HSE06 on r²SCAN geometries predicts that an In atom (bonded to 6 O; to 5 O without the defect; 3.28 Å from the defect) at interstitial H (charge +1; as a hydroxyl; nearest metals Ga at 2.3 Å, In at 2.8 Å, In at 2.9 Å, In at 3.2 Å and In at 3.3 Å) in underdense amorphous InGaZnO4 of density 5.53 g/cm³ (remark: such values missed their lab check, which had only other elements; a learned potential made the glass) has a nuclear quadrupole interaction constant C_Q(¹¹⁵In) of 352 MHz.